According to HSE06@PBE, Ge substituting for B in a sheet of BN (1 in 16) (remark: doubtful) has an electron affinity of 3.76 eV.